Calculated properties

With DFT-r2SCAN, we obtain for an O atom (bonded to 2 In and 2 Zn; 3.68 Å from the defect) at interstitial H (charge +1; as a hydroxyl; nearest metals Zn at 2.3 Å, Zn at 2.4 Å, In at 2.5 Å, Zn at 2.5 Å and Zn at 2.6 Å) in amorphous ternary oxide containing indium and zinc in a mole ratio of 1 to 2 (remark: not checked against measurements; a learned potential made the glass; without the cell's charged background, about 0.2 eV higher per unit of positive charge; with the core hole its sign may differ) an initial-state ΔBE(O 1s) vs. the O mean in the defect-free film of 0.08 eV and an initial-state O 1s core-level shift (CLS) from the same atom's binding energy in the pristine structure of 0.11 eV. Calculations on one impact of a neutral 50 eV Ar atom on rearranged amorphous Al2O3 with F (impinging along the normal, aimed 0.1 Å from the highest Al, with the line 0.84 Å from an F atom 1.3 Å over the top and 0.10 Å from an Al atom in the top level, surface at 0 K, depths below the host's highest atom (above it negative)) with r2SCAN molecular dynamics (remark: one trajectory, not a mean; a learned potential made the glass) yield an instantaneous penetration depth of the projectile at 36.5 fs of -0.95 angstrom, an instantaneous penetration depth of the projectile at 51.8 fs of -0.94 angstrom, an instantaneous penetration depth of the projectile at 70.7 fs of -1.12 angstrom, an instantaneous penetration depth of the projectile at 116 fs of -2.00 angstrom and an instantaneous penetration depth of the projectile at 138 fs of -2.48 angstrom. With CCSD(T)//ωB97X-D3(BJ), we obtain for gaseous 4-MeOC6H4NH2 (name: 4-methoxyaniline) (remark: not checked against measurements; the ion is at best metastable) an adiabatic electron affinity (AEA) with the anion as a loose complex of fragments of -0.49 eV and a vertical detachment energy of the anion (weakly bound fragments) of 2.45 eV. With r2SCAN+rVV10, we obtain for antipolar Pbca-Hf0.25Zr0.75O2 with 6.25% of the host cations replaced by aluminum and 1.56% of the oxygen sites left vacant to compensate (stress-free, Zr23Hf7Al2O63 SQS supercell, one configuration) a mean Al charge state from Bader partitioning, positive for electron loss of 2.59 e, a mean Zr charge state from Bader partitioning, positive for electron loss of 2.69 e, a mean Hf charge state from Bader partitioning, positive for electron loss of 2.73 e and a mean O charge state from Bader partitioning, positive for electron loss of -1.37 e. Calculations on Al-site K (K_Al) in wurtzite AlN (charge -1, spin 1/2, about Cs symmetry, nucleus: K with 5 N at 2.29 to 3.10 Å, part of the defect, 2.29 Å from the atom with the most spin) with PBEsol on HSE06 geometries (remark: the isotropic part lacks core polarization) yield a ³⁹K isotropic hyperfine coupling constant A_iso of -2.67 MHz and a b for ³⁹K (A∥ = a + 2b) of 8.20 MHz. Calculations on Ti on Zr's site next to a vacancy of O in monoclinic ZrO2 (space group P21/c) (in its lowest form at each charge) with DD-r2SCAN (remark: not checked against measurements) yield a trap level E_t − E_v (+2/+1) of 3.50 eV, a rate of change with pressure of E_T − E_V for the (+2/+1) level of 13 meV/GPa and a shift per unit pressure of the (+2/+1) trap depth measured from the conduction band edge, E_C − E_T of -11 meV/GPa. Calculations on Sn on C's site in HfC (space group Fm-3m) with DFT-r2SCAN (remark: not checked against measurements) yield a heat of solution of tin (references: bulk Sn, diamond-phase carbon) of 6.97 eV. With HSE06 on r2SCAN geometries, we obtain for an extra Fe atom in fluorosilicate glass (SiOF) with 7% F (charge +3, Fermi level at mid-gap, mean over cells' lowest sites) (remark: not checked against measurements; the glass is a bond-switching model) a solution energy relative to a free iron atom of 3.82 eV. Calculations on Al-site Ca (Ca_Al) in monoclinic Al7BN8 (space group Cm) (ordered alloy, Wyckoff position 4b coordinated by 4 N atoms at 1.90 Å on average, using elemental reservoirs) with r2SCAN with HSE06 band edges (remark: a lower state may be missing; not converged with the cell's size; not checked against measurements) yield a defect formation energy at mid-gap of 3.02 eV and a q minimizing the formation energy E_f(q) at E_F = E_g/2 above the VBM of -1 e. With PBEsol on r2SCAN geometries, we obtain for Bi diffusion by exchange with a vacancy in hexagonal TaN (space group P-6m2) (N sublattice, paired with V_N, rich limits at the elemental references or the onset of spontaneous vacancy formation, other compounds not considered) (remark: the same calculation in r2SCAN missed its lab check; a structure wasn't relaxed in its final electronic state; diffusion in real samples may be far faster) an activation energy of diffusion with equilibrium vacancies, Ta-rich of 6.10 eV and an activation energy of diffusion with equilibrium vacancies, N-rich of 8.77 eV. With r2SCAN+rVV10, we obtain for a single Sc adatom on free-standing graphene containing a reconstructed V2(555-777) divacancy (transition state for permeation through the layer) a magnitude of z relative to the sheet midplane of 0.20 angstrom, a Q_B(Sc) of 1.76 e, a r_min(Sc–C) of 1.97 angstrom and a deformation energy, E_def, of the 2D sheet of 9.58 eV. Calculations on the reaction WOCl4(g) + 3/2 chd(g) → W(s) + 4/3 C6H6(g) + CO(g) + 4 HCl(g) (chd: 1,3-cyclohexadiene) with CCSD(T) with measured sublimation enthalpies yield a reaction enthalpy ΔH at T = 298 K of 1.45 eV.